Q: What does r2SCAN-L give for HfSSe3Te2Zr2 (space group Cm) (remark: doubtful: it includes the strain energy of another functional's geometry)?
A: The energy of mixing from HfZr2Se3Te3 and HfZr2Se3S3 in the Cm structure is 5.713 meV/atom.